First-principles data

## NiPd12Bi3 (space group P4/mmm)
r2SCAN results
average QTAIM atomic volume of Ni: 11.8 Å³
average QTAIM atomic volume of Pd: 16.4 Å³
average QTAIM atomic volume of Bi: 18.5 Å³

## CaCuZn4 (space group Pmma)
r2SCAN results
plasma energy: 5.59 eV
root-mean-square Fermi velocity: 7.43 ×10⁵ m/s
interconnect figure of merit ρλ: 12.7 ×10⁻¹⁶ Ω m²
smallest intraband plasma frequency: 3.88 eV
highest plasma frequency ωp in any direction: 6.62 eV
ρλ product along the best axis: 8.93 ×10⁻¹⁶ Ω m²

## C16H10HgN4O2 (space group P-1)
r2SCAN+rVV10 results
ΔEf: -0.1 eV/atom

## NpP2O7 (space group Pa-3)
r2SCAN results
net spin moment: 0.3 Bohr magnetons per atom

## CaZnMnF6 (space group P-31c)
r2SCAN+U results
E_hull: 65 meV per atom
mass density: 3.89 g/cm3

## Ti₆P₂N (space group C2/m)
r2SCAN results
average partial charge on titanium by Bader partitioning: 1.00 e
average partial charge on phosphorus by Bader partitioning: -2.07 e
average partial charge on nitrogen by Bader partitioning: -1.89 e

## La₄IrPSe₂ (space group P2/m)
r2SCAN+rVV10 results
Fermi-level DOS including spin-orbit effects: 0.69 per eV per atom

## Pd₅CuBi₂ (space group Pmma)
r2SCAN results
Fermi-level DOS including spin-orbit effects: 0.52 per eV per atom